First-principles data

When the H-transfer step from adsorbed CH₂CHCHC to the Ru(10-11) surface, CH₂CHCHC* → CHCHCHC* + H* is calculated with RPBE//rev-vdW-DF2 (remark: not checked against measurements), the reaction energy with each species adsorbed separately is -0.35 eV.
We ran RPBE//rev-vdW-DF2 on the F-transfer step from adsorbed BF₃ to the Mo(321) surface, BF₃* → BF₂* + F* (remark: not checked against measurements) and found that its reaction energy with each species adsorbed separately is -0.49 eV.